Calculated properties

Q: What does PBE give for EuCoO₃ [#221]?
A: The density is 7.88 g/cm³, the energy relative to competing phases is 61 meV/atom, the energy of cohesion is 5.16 eV per atom and the D(EF) is 1.52 per eV per atom.

Task: estimate the r2SCAN+rVV10 result for Hg₂CdO₃ [#40].
Answer: density 10.12 g/cm³ and energy of cohesion 2.62 eV per atom

Task: estimate the r²SCAN result for Ti₇Ru₉Sn₄ [#82].
Answer: density 9.30 g/cm³, energy relative to competing phases 56 meV/atom, energy of cohesion 5.75 eV per atom and D(EF) 0.24 per eV per atom

Q: What does r2SCAN+rVV10 give for Rb₂Te [#176]?
A: The density is 3.17 g/cm³ and the energy of cohesion is 2.47 eV per atom.
As measured, Rb2Te (phase not stated) has a density of 3.62 g/cm³ (pycnometric).